| compound | system | method | remark | BE(W 4f7/2) relative to the Fermi edge with single-line experimental calibration [eV] | W 4f7/2 binding energy shift relative to the substrate peak [eV] |
|---|---|---|---|---|---|
| bare W(110) | surface W atom (bonded to 10 W, and to O and S of the adsorbate; 0.1 Å above the adsorbate-free surface's top heavy atom) beside reacted SOCl2 (split into S (on W), O (on W) and 2 × Cl (on W)), coverage 0.88 per nm² | RPBE ΔSCF on r2SCAN+rVV10 geometries | its lab check passed, but had no case like this; other products may be lower | 31.65 | 0.26 |